Computed values

Compound & Space group & Functional & Enthalpy of formation [eV per atom] \\
\hline
La1 Ni1 P1 & No. 194 & r2SCAN & -1.26 \\
Ag2 Al1 B1 Se4 & No. 82 & r2SCAN & -0.43 \\
Cl1 Gd1 H2 O2 & No. 11 & r2SCAN & -2.27 \\
B4 C16 N16 Re1 Zn1 & No. 164 & r2SCAN+rVV10 & 0.23 \\
α-NdB$_3$O$_6$ & - & r2SCAN & -2.96 \\
Co1 Ir2 O24 Sr7 Ti6 & No. 8 & r2SCAN & -2.90 \\
A-site-ordered perovskite LaCu$_3$Cr$_4$O$_{12}$ & - & r2SCAN & -2.02 \\
BiMoO4 & Cmcm & r2SCAN+rVV10 & -1.88 \\